Simulation summary

## monoclinic HfO₂ in P2₁/c, Va_Hf, total magnetic moment 1 μB for q = -1 and 0 μB for q = -2, metastable configuration at q = -1
HISS results
remark: one charge is never the lowest (negative U); such values missed their lab check
Eem^vert (e⁻ capture, initial q = -1): 2.25 eV
optical ionization energy (vertical) for electron detrapping from charge -2: 5.64 eV